{"formula": "Si(001)-(2×1) with no spectator adsorbates around the reaction site", "case": "reaction SiCl2* → SiCl* + Cl* (decomposition of an adsorbed fragment; the group's Cl moves to a surface Si atom that is two bonds from its site) bridging the two atoms of one dimer (Si and Si), 2.36 nm² cell", "xc": "r2SCAN+rVV10", "zero-point energy correction to the activation energy [eV]": -0.02}
{"formula": "reaction of HF with Si(OSiH3)(OH)2–OSiH3 (model compound for SiO2) that cleaves the Si–O linkage in aqueous solution", "case": "3 further explicit waters, etchant at 1 mol/L, associative path", "xc": "PBE0-D3(BJ)/SMD//B3LYP-D4", "remark": "this method missed its lab check", "effective activation Gibbs energy at 25 °C (maximum rise above the lowest preceding minimum, reactants included) [kJ mol⁻¹]": 57.4, "log10 of the pseudo-first-order Eyring rate constant per bond in s⁻¹ at 25 °C and 1 mol/L etchant": 2.7}
{"formula": "amorphous In-Ga-Zn-O (In:Ga:Zn = 1:1:4)", "case": "Zn atom (with a share of the trapped electrons; neighbours O at 2.01, 2.02 and 2.04 Å; nearest metal Zn at 2.55 Å; 1.87 Å from the defect) at an O vacancy (charge 0; the missing O was bonded to 4 Zn; nearest metals Zn at 1.7 Å, Zn at 1.9 Å, Zn at 1.9 Å, Zn at 3.0 Å and In at 3.4 Å)", "xc": "r2SCAN meta-GGA", "remark": "such values missed their lab check; a learned potential made the glass", "QCC C_Q for Zn-67 [MHz]": -10.1, "asymmetry parameter η of the electric field gradient tensor": 0.33}
{"formula": "the reaction CH2* → CH* + H* on ε-TaN(10-11)", "xc": "non-spin-polarized r2SCAN+rVV10//rev-vdW-DF2", "remark": "the same calculation in rev-vdW-DF2 missed its lab check; these minima needn't be the lowest", "ΔE‡_fwd relative to the local minimum adjoining the TS on the reactant side [eV]": 0.374, "reverse Ea from the product-side minimum next to the TS [eV]": 0.378}
{"formula": "H2 on F/Mo(110) at an F precoverage of 7.1 atoms/nm²", "case": "1.12 nm² cell", "xc": "optB88-vdW//rev-vdW-DF2", "remark": "the same calculation in rev-vdW-DF2 missed its lab check on clean surfaces; the layer rearranges into a higher form than its reference, and a lower one may exist; it may split as it lands", "change in E_ads with respect to the pristine surface (positive = less strongly bound) [eV]": 0.32}
{"formula": "antipolar orthorhombic (Pbca) HfO2 with La on 6.25% of the cation sites, Al on 6.25% of the cation sites and compensating vacancies on 3.12% of the O sites", "case": "stress-free, one quasi-random Hf28La2Al2O62 cell", "xc": "DFT (PBEsol)", "remark": "not checked against measurements", "smallest of the three pseudocubic lattice parameters [Å]": 5.027, "intermediate edge length of the pseudocubic cell [Å]": 5.093, "longest edge of the pseudocubic cell [Å]": 5.183}
{"formula": "bare Cu(111)", "case": "ordered monolayer of the amine C10H6F17N (R-NH2 → RNH2*, R = 1H,1H,2H,2H-perfluorodecyl), 2.6 molecules per nm², 1 per cell", "xc": "BEEF-vdW on rev-vdW-DF2 geometries", "remark": "this kind of calculation missed its lab check; such changes were mostly too negative", "work function change upon coating [eV]": -0.93}
{"formula": "β-Si3N4", "sg": "P63/m", "case": "yttrium-for-silicon substitution (Y_Si), net spin 1 μB at charge 0 and 0 μB at charge -1", "xc": "r2SCAN + one-dimensional multiphonon theory with HSE06 coupling", "remark": "from an extrapolated curve; near or past the s-wave limit, so it only shows fast capture; such values missed their lab check badly, and real capture can be far faster", "hole capture cross-section σp at 300 K via direct multiphonon emission, defect charge q = -1 before capture [cm²]": 1.7e-14}